Computed values

Task: estimate the PET-OMat-S+D3(BJ) (machine-learned potential) result for In4TeSeS2 [P3m1] (P3m1 order with 25% unlike pairs).
Answer: energy per atom referenced to the P3m1-ordered phase with 12% unlike pairs 1.616 meV/atom

Task: estimate the SCAN result for MoWN2 [P6_3/mmc, no. 194] (remark: doubtful: it includes the strain energy of another functional's geometry).
Answer: energy per atom referenced to the P3m1-ordered phase with 12% unlike pairs -50.44 meV/atom